Computed values

The reaction O-ZrI3* + H2O → O-ZrI2(OH)* + HI (co-reactant's ligand exchange; following O-H* + ZrI4 → O-ZrI3* + HI; the grafted Zr is bonded to one O and one OH of the surface) on low-cristobalite SiO2(101) carrying 4.9 single (Q³) SiOH groups per 100 Å² (cell area 1.63 nm²) was studied in transition-state theory on HSE06-D3(BJ)//r²SCAN+rVV10 with a ωB97M-V cluster correction (remark: r2SCAN+rVV10 missed its lab check on barriers), where its lg(k/s⁻¹) for passage over the barrier from the adsorbed state at 400 °C equals 3.9.

The reaction GeH2* → Ge* + H2(g) (elimination from an adsorbed fragment; the group's H leaves with one of its own H atoms) bridging neighbouring atoms of two dimers in one row (Ge and Ge) on Ge(001)-(2×1):H surface, apart from the reacting sites (2.56 nm² supercell) was studied in transition-state theory on HSE06-D3(BJ)//r²SCAN+rVV10 (remark: not checked against measurements), where its lg(k/s⁻¹) at 300 °C equals -0.2, its lg(k/s⁻¹) at 400 °C equals 1.9 and its lg(k/s⁻¹) at 500 °C equals 3.5.

The etch step (*Ge)2(*SiH)Ge(OH) + H2O(g) + H2O(g) → (*Ge)(*SiH)Ge(OH)2 + *GeH + H2O(g) (H2O breaking the Ge-Ge back bond, with a second H2O as the proton's relay) on Si0.5Ge0.5(100)-(2×1), with one H on each dimer atom (1.22 nm² cell) was studied in transition-state theory on HSE06-D3(BJ)//r²SCAN+rVV10 (remark: r2SCAN+rVV10 missed its lab check on barriers; one random arrangement of the alloy), where its log10 of the rate constant in s⁻¹ for passage from the adsorbed state through the TS at 25 °C equals -20.3, its log10 of the rate constant in s⁻¹ for passage from the adsorbed state through the TS at 250 °C equals -6.9 and its log10 of the rate constant in s⁻¹ for passage from the adsorbed state through the TS at 600 °C equals 0.2.

Within transition-state theory on HSE06-D3(BJ)//r²SCAN+rVV10, the etch step (*N)2(*NH)HfF + HF(g) + H2O(g) → (*N)2HfF2···*NH2 + H2O(g) (HF adding across the Hf-N back bond (to *NH), with H2O as the proton's relay; Hf in place of the reacting Si atom; the site also has a dative bond to *NH) on β-Si3N4(0001) slab capped with 6.0 NH2/nm² and 6.0 NH/nm² (cell area 1.50 nm²) (remark: r2SCAN+rVV10 missed its lab check on barriers) is found to have a log10 of the rate constant in s⁻¹ for passage from the adsorbed state through the TS at 25 °C of 2.8, a log10 of the rate constant in s⁻¹ for passage from the adsorbed state through the TS at 250 °C of 7.3 and a log10 of the rate constant in s⁻¹ for passage from the adsorbed state through the TS at 600 °C of 9.7.

Within transition-state theory on r²SCAN+rVV10, the reaction SiH2CH3* + H* → SiH2* + CH4(g) (elimination from an adsorbed fragment; the group's CH3 leaves with the other site's H) at two neighbouring rebonded atoms at a step's foot (Si-SiH2CH3 and Si-H) on otherwise H-covered Si(001)-(2×1) with SB steps (rebonded) (4.73 nm² supercell) (remark: not checked against measurements) is found to have a log10 of the rate coefficient in s⁻¹ for crossing the barrier from the path's starting point at 400 °C of -8.9, a log10 of the rate coefficient in s⁻¹ for crossing the barrier from the path's starting point at 600 °C of -3.9, a log10 of the rate coefficient in s⁻¹ for crossing the barrier from the path's starting point at 800 °C of -0.7 and a log10 of the rate coefficient in s⁻¹ for crossing the barrier from the path's starting point at 1000 °C of 1.4.